{"formula": "dimolybdenum boride", "sg": "I4/m", "case": "spin-orbit: if heavy", "xc": "linear response in r2SCAN", "electron-phonon coupling constant λ": 0.74}
{"formula": "Tl₂AgAl₃Si₃O₁₂", "sg": "P6₃", "xc": "DFT (r2SCAN)", "ΔH_f [eV/atom]": -2.6}